According to GGA-PBE, the lanthanum lutetium aluminum oxide La2LuAlO6 in #12 has a calculated VBM–CBM gap of 3.8 eV.
According to GGA-PBEsol, Pb3O2Se in #139 has a calculated VBM–CBM gap of 0.0 eV.
According to HSE06@PBE, a sheet of gallium telluride GaTe (+3% biaxial strain in its plane) has a calculated VBM–CBM gap of 1.9 eV.
At the DFT-LDA level, the tungsten chromium oxide WCrO6 in #11 shows a calculated VBM–CBM gap of 1.0 eV.